{"compound": "HfZr₃Zn₄", "space_group": "P4/mmm", "method": "r²SCAN", "Fermi-level density of states g(E_F) in the presence of SOC [per eV per atom]": 0.17, "spin-orbit-corrected cohesive energy E_coh [eV atom⁻¹]": 3.89}
{"compound": "GdC2", "space_group": "I4/mmm", "method": "r²SCAN", "mean Bader basin volume V_Bader of Gd [Å^3]": 15.8, "mean Bader basin volume V_Bader of C [Å^3]": 13.8}
{"compound": "YAgAuZn", "space_group": "F4̄3m", "method": "r²SCAN", "NN Ag–Zn separation [Å]": 2.93, "NN Y–Ag separation [Å]": 2.93, "NN Y–Au separation [Å]": 2.93}
{"compound": "Sr₂Sn₂Bi", "space_group": "Cmmm", "method": "r²SCAN+rVV10", "CIE L*": 75, "colour parameter a*": -4, "b* coordinate in CIELAB colour space": 2, "CIE 1976 a,b chroma": 4}
{"compound": "Tl₂LaPuSe₄", "space_group": "P2/m", "method": "r²SCAN+rVV10", "Tl 6s PDOS per atom integrated over occupied states": 1.9, "barycentre of the filled part of the Tl 6s band referenced to the valence band edge E_v [eV]": -4.63, "Tl 6p PDOS per atom integrated over occupied states": 0.9, "La 5d PDOS per atom integrated over occupied states": 1.8, "La 4f PDOS per atom integrated over occupied states": 0.2, "barycentre of the filled part of the La 4f band referenced to the valence band edge E_v [eV]": -1.63}
{"compound": "Mg3RuRh2Ga3", "space_group": "P-62m", "method": "r²SCAN", "imaginary dielectric function ε_2 (interband only) at 3 eV": 11, "imaginary dielectric function ε_2 (interband only) at 5 eV": 7.2}
{"compound": "MgZrPdAu", "space_group": "F-43m", "method": "r²SCAN", "CIE L*": 72, "colour parameter a*": 1, "b* coordinate in CIELAB colour space": 5, "CIE 1976 a,b chroma": 5}
{"compound": "BaScIO₆", "space_group": "P312", "method": "r²SCAN shifted to the HSE06 gap", "threshold energy for direct absorption of 1 per micrometer [eV]": 5.10, "calculated optical absorption onset relative to E_g [eV]": 0.73, "threshold energy for direct absorption of 10 per micrometer [eV]": 5.52, "direct absorption coefficient at 589 nm [per μm]": 0.00, "photovoltaic efficiency limit of a 0.5 μm film from direct optical transitions [%]": 0.0}
{"compound": "Cs₃Cr₂H₉", "space_group": "P6₃/mmc", "method": "r²SCAN", "m_e* (DOS) [m_0]": 13, "300 K effective density of conduction-band states N_C [cm^-3]": 1.1e+21, "gap to the next-higher conduction band in the same spin channel [eV]": 0.00, "DOS effective mass m*_DOS (holes) [m_0]": 46, "N_V (300 K) [cm^-3]": 7.7e+21, "separation of the two highest valence bands in the VBM spin channel [eV]": 0.00}
{"compound": "GaPSe4", "space_group": "C2221", "method": "r²SCAN+rVV10", "mean Bader basin volume V_Bader of Ga [Å^3]": 14.7, "mean Bader basin volume V_Bader of P [Å^3]": 15.2, "mean Bader basin volume V_Bader of Se [Å^3]": 30.9}
{"compound": "Sr₂CuSi₃", "space_group": "Fmmm", "method": "r²SCAN", "density of states at the Fermi level [per eV per atom]": 0.13}
{"compound": "Hf₃ZrCo₄", "space_group": "R3̄m", "method": "r²SCAN", "C11 [GPa]": 253, "C12 [GPa]": 92.4, "C13 [GPa]": 95.2, "C33 [GPa]": 250, "C44 [GPa]": 82.5, "C14 [GPa]": 3.2}
{"compound": "Y₂Bi", "space_group": "I4/mmm", "method": "r²SCAN+rVV10", "NN Y–Bi separation [Å]": 3.17, "minimum Y–Y interatomic distance [Å]": 3.20}
{"compound": "Al₂Te₅", "space_group": "I4/m", "method": "r²SCAN+rVV10", "electron effective mass [m_0]": 0.64}
{"compound": "Al₂SiTe", "space_group": "I4̄2d", "method": "r²SCAN+rVV10", "electron effective mass [m_0]": 0.40}
{"compound": "LiNpSn2Cl8", "space_group": "P-1", "method": "r²SCAN+U", "E_form [eV atom⁻¹]": -1.66}
{"compound": "CsI₂", "space_group": "I4/mmm", "method": "r²SCAN+rVV10", "mean Bader basin volume V_Bader of Cs [Å^3]": 40.1, "mean Bader basin volume V_Bader of I [Å^3]": 52.7}
{"compound": "KH₂PO₃S", "space_group": "Cm", "method": "r²SCAN", "m_e* (DOS) [m_0]": 0.46, "300 K effective density of conduction-band states N_C [cm^-3]": 7.8e+18, "splitting between the lowest and second-lowest conduction bands [eV]": 1.47, "hole eff. mass [m_0]": 7.4, "DOS effective mass m*_DOS (holes) [m_0]": 13, "N_V (300 K) [cm^-3]": 1.2e+21}
{"compound": "Ca₂BiZnO₅", "space_group": "Cmc2₁", "method": "HSE", "maximum magnitude of the atomic-sphere moment μ(O) [Bohr magnetons]": 0.29, "maximum magnitude of the atomic-sphere moment μ(Bi) [Bohr magnetons]": 0.10}
{"compound": "Cu₂MnGeTe₂S₂", "space_group": "C2", "method": "HSE", "calculated minimum direct energy gap [eV]": 1.29, "calculated band gap including spin-orbit coupling [eV]": 1.24}
{"compound": "Mn₂GeTe₄ olivine", "method": "r²SCAN+rVV10", "centroid of the occupied Te 5s PDOS (E_F = 0) [eV]": -11.47, "Te 5p PDOS per atom integrated over occupied states": 4.6, "centroid of the occupied Te 5p PDOS (E_F = 0) [eV]": -3.01}
{"compound": "BaMn₃(BO₃)₄", "space_group": "R32", "method": "r²SCAN+U", "V_zz at the Ba nucleus [×10²¹ V/m²]": -10.4, "asymmetry parameter of the electric field gradient at Ba": 0.00, "Ba NQCC (absolute value) [MHz]": 59.4, "maximum barium nuclear quadrupole resonance (NQR) frequency [MHz]": 29.7, "V_zz at the Mn nucleus [×10²¹ V/m²]": -6.65, "asymmetry parameter of the electric field gradient at Mn": 0.04}
{"compound": "ThCr2Si2-type TbIr₂Si₂", "method": "r²SCAN", "imaginary dielectric function ε_2 (interband only) at 3 eV": 11, "imaginary dielectric function ε_2 (interband only) at 5 eV": 9.1}
{"compound": "CeYO₂Te", "space_group": "I4mm", "method": "r²SCAN", "m_e* (DOS) [m_0]": 1.4, "300 K effective density of conduction-band states N_C [cm^-3]": 4e+19, "gap to the next-higher conduction band in the same spin channel [eV]": 0.25, "energy separation to the opposite-spin conduction band minimum [eV]": 0.29, "hole eff. mass [m_0]": 18, "DOS effective mass m*_DOS (holes) [m_0]": 11}